Computed values

We ran r²SCAN on MnGe2Se4 (Cc) and found that its shear modulus of elasticity is 14 GPa and its Young's modulus is 35 GPa.

When orthorhombic NaSCN (Pnma, No. 62) is calculated with r2SCAN+rVV10, the shear modulus of elasticity is 8 GPa and the Young's modulus is 22 GPa.

We ran r2SCAN+rVV10 on Ba4SbAsO (I4mm) and found that its shear modulus of elasticity is 21 GPa and its Young's modulus is 52 GPa.

When Gd4As3 (I-43d) is calculated with r2SCAN+rVV10, the shear modulus of elasticity is 45 GPa and the Young's modulus is 113 GPa.

We ran r2SCAN+rVV10 on tetragonal Mg3In5 (I4/mmm, No. 139) and found that its shear modulus of elasticity is 17 GPa and its Young's modulus is 46 GPa.

When Ga2AlAsTe3 (Pc) is calculated with r2SCAN+rVV10, the shear modulus of elasticity is 27 GPa and the Young's modulus is 68 GPa.

We ran r²SCAN on orthorhombic Co13Ga3 (Amm2, No. 38) and found that its shear modulus of elasticity is 79 GPa and its Young's modulus is 208 GPa.

We ran r²SCAN on orthorhombic PrMnSi2 (Cmcm, No. 63) and found that its shear modulus of elasticity is 67 GPa and its Young's modulus is 158 GPa.

When monoclinic ZnInGaO4 (C2/m, No. 12) is calculated with r²SCAN, the shear modulus of elasticity is 63 GPa and the Young's modulus is 168 GPa.

We ran r2SCAN+rVV10 on tsumoite (BiTe) and found that its shear modulus of elasticity is 19 GPa and its Young's modulus is 48 GPa.

When monoclinic Ag3InF6 (P21/c, No. 14) is calculated with r²SCAN, the shear modulus of elasticity is 9 GPa and the Young's modulus is 26 GPa.

When BaHfSe3 (P-1) is calculated with r2SCAN+rVV10, the shear modulus of elasticity is 15 GPa and the Young's modulus is 39 GPa.

When Ta2ZnGa5 (P-4m2) is calculated with r²SCAN, the shear modulus of elasticity is 100 GPa and the Young's modulus is 244 GPa.

We ran r²SCAN on hexagonal Hf5Si3 (P63/mcm, No. 193) and found that its shear modulus of elasticity is 96 GPa and its Young's modulus is 237 GPa.

When monoclinic Ni15FeSi8O32 (C2/m, No. 12) is calculated with r2SCAN+U, the shear modulus of elasticity is 108 GPa and the Young's modulus is 278 GPa.

Experiment gives As2S3 (amorphous) a shear modulus of 6 GPa. Experiment gives As2S3 (amorphous, glass) a Young's modulus of 15.8 GPa. When orpiment (As2S3) (P21/c, No. 14) is calculated with r2SCAN+D4, the shear modulus of elasticity is 13 GPa and the Young's modulus is 31 GPa.